Computed values

## an O vacancy near the interface of amorphous Al2O3 on amorphous InGaZn4O7, 6.4 Å into the amorphous InGaZn4O7 from interface 1
TASK results
remark: one site in one model; shallow levels aren't counted; a lower structure may be missing
equilibrium charge state for E<sub>F</sub> = E<sub>VBM</sub> of a-InGaZn<sub>4</sub>O<sub>7</sub>: 2 e
equilibrium charge state at E<sub>F</sub> = E<sub>C</sub> in a-InGaZn<sub>4</sub>O<sub>7</sub>: 0.00 e

## In-doped wurtzite Al<sub>0.75</sub>Sc<sub>0.25</sub>N with In on 2.08% of cation sites, cell and ions relaxed to zero stress, one Al<sub>35</sub>Sc<sub>12</sub>InN<sub>48</sub> SQS cell, single ferroelectric domain
DFT (PBEsol) results
remark: the same calculation in r2SCAN+rVV10 missed its lab check
piezoelectric modulus d<sub>33</sub>: 16.9 pm/V
piezoelectric modulus d<sub>31</sub>: -6.4 pm/V
piezoelectric modulus d<sub>15</sub>: -3.1 pm/V
piezoelectric strain coefficient d33,f of a laterally clamped film, along c: 9.89 pm/V

## BaF⁺ → Ba⁺ + F in the gas phase
ωB97M-V//ωB97X-D3(BJ) results
remark: not checked against measurements
fragmentation energy at 0 K: 6.47 eV

## gas-phase reaction SnCl(NMe2)3 → SnCl(NMe2)2 + NMe2
r²SCAN-D4//PBE0-D3(BJ) results
remark: not checked against measurements
DH_298 (bond dissociation enthalpy): 179.4 kJ/mol

## Y-doped wurtzite AlN with Y on 16.7% of cation sites, film orientation (0001), -3% biaxial strain, single quasi-random Al<sub>40</sub>Y<sub>8</sub>N<sub>48</sub> supercell, lowest unconstrained path located for switching 48 formula units
r2SCAN meta-GGA results
remark: not checked against measurements
polarisation switching barrier: 59.3 meV per formula unit

## amorphous SiO<sub>2</sub> with a surface OH density of 4.1 nm⁻², Cl atom (in C2H6ClSi; bonded to Si; accepting an H bond from O) of the adsorbed product of the step O-H* + SiMe3Cl → O-SiMe2Cl* + CH4, at a coverage of 0.69/nm²
r²SCAN on r²SCAN+rVV10 geometries results
remark: one small patch, and a learned potential made the glass; the surface is metastable, as it has a lower form; the product may have lower forms
initial-state Bader charge of Cl (no core hole): -0.76 e
final-state Bader charge of Cl, including the core-hole charge: 0.01 e
Bader electrons gained by the adsorbate upon core-hole creation (overestimates the charge transfer): 0.11

## reaction CH3NCH2* → CH3NCH* + H* on Si-terminated ZrSi2(021) (axes c < a < b)
r²SCAN+rVV10//rev-vdW-DF2 results
remark: the same calculation in rev-vdW-DF2 missed its lab check
activation barrier relative to the adsorbed reactant: 0.88 eV
transition-state level on the energy profile, with the gas-phase reactant as zero: -1.10 eV

## amorphous Si3N4 with 4.3 NH2 and 4.3 NH per nm², bis(ethylcyclopentadienyl)ruthenium adsorbed on a full inhibitor layer of trichloro(propyl)silane (bound by Si(nPr)Cl3 + H* → SiC3H7Cl2* + HCl; 2.6 per nm²), 1.16 nm² cell
transition-state theory on HSE06-D3(BJ)//r²SCAN+rVV10 results
remark: not checked against measurements; one patch of a glass that a learned potential made; the slab has a lower form; with estimated vibrations
Arrhenius activation energy E<sub>a</sub>,des for desorption of the intact molecule, T = 250 °C: 0.79 eV
base-10 logarithm of the rate constant for desorption of the intact molecule in s⁻¹ at 150 °C: 8.8
base-10 logarithm of the rate constant for desorption of the intact molecule in s⁻¹ at 250 °C: 10.6
base-10 logarithm of the rate constant for desorption of the intact molecule in s⁻¹ at 350 °C: 11.8

## otherwise hydrogen-covered 4H-SiC(000-1), reaction C2H2(g) → C2H2* (addition to dangling bonds; one C atom bonds to each site) at two neighbouring top atoms (bare C and bare C), 0.98 nm² surface cell
RPBE//r²SCAN+rVV10 results
remark: not checked against measurements
binding energy before reaction (negative if bound): 0.01 eV
overall reaction energy, from the separated reactants to the product: -3.85 eV

## gas-phase EI fragmentation pathway RuI<sub>2</sub> + e⁻ → RuI + I⁺ + 2e⁻
B2GP-PLYP-D3(BJ)//ωB97X-D3(BJ) results
remark: not checked against measurements; includes a large, rough spin-orbit shift
minimum energy thermochemically required for the reaction at 0 K: 12.99 eV

## Y<sub>2</sub>O<sub>3</sub>, amorphous phase
DD-PBE0 on r²SCAN+rVV10 cells results
remark: a learned potential made the glass
theoretical HOMO-LUMO gap, band tails counted: 6.10 eV

## aluminum–cerium co-doped tetragonal HfO<sub>2</sub> (P42/nmc), on 6.25% and 3.12% of cation sites respectively, with 1.56% of O sites vacant as compensation, zero stress, one Hf<sub>29</sub>Al<sub>2</sub>CeO<sub>63</sub> special quasirandom structure (SQS)
DFT-LDA results
remark: not checked against measurements; the tetragonal cell is distorted, and is tetragonal only on average
theoretical band gap (counting any defect levels): 2.17 eV